harmonic transition-state theory on rev-vdW-DF2 run on the reaction AlH3(N(CH3)3)* → AlH2(N(CH3)3)* + H* on Rh(111) precovered with 1.9 acac per nm², 1.57 nm² cell, acac: acetylacetonate (remark: this method missed its lab check on clean surfaces' barriers; may be too fast, as any rise to the separated fragments isn't counted) finished: log10 of the reaction probability per collision from the gas (300 °C, if the layer doesn't block it) = 0.0
harmonic transition-state theory on rev-vdW-DF2 run on reaction Ru(cymene)(chd)* → Ru(chd)* + cymene* on Ru(10-15) precovered with 11.8 H per nm², 1.69 nm² cell, chd: 1,3-cyclohexadiene, cymene: p-cymene (remark: this method missed its lab check on clean surfaces' barriers; the barrier may be far too high, as the path may not begin at the reactant's lowest pose; the barrier may be far too high, as the top wasn't joined to the reactant; no saddle, as the path falls straight to the products; may be too fast, as any rise to the separated fragments isn't counted) finished: log10 of the reaction probability per collision from the gas (300 °C, if the layer doesn't block it) = 0.0
harmonic transition-state theory on optB88-vdW//rev-vdW-DF2 run on bond-breaking step HCHO* → HCO* + hydrogen adatom on molybdenum (110) with a preadsorbed N(CH3)2 density of 4.5 nm⁻², 1.12 nm² cell (remark: the same calculation in rev-vdW-DF2 missed its lab check on clean surfaces' barriers; the layer rearranges into a higher form than its reference, and a lower one may exist; any barrier to entering the layer is left out) finished: log10 of the reaction probability per collision from the gas (300 °C, if the layer doesn't block it) = 0.0
harmonic transition-state theory on r2SCAN+rVV10//rev-vdW-DF2 run on conversion of surface-bound HCOOH to surface-bound CHOH and one O adatom on Ir(111) with acac preadsorbed at an areal density of 1.9 nm⁻², 1.61 nm² cell, acac: acetylacetonate (remark: the same calculation in rev-vdW-DF2 missed its lab check on clean surfaces' barriers; any barrier to entering the layer is left out) finished: log10 of the reaction probability per collision from the gas (300 °C, if the layer doesn't block it) = -5.2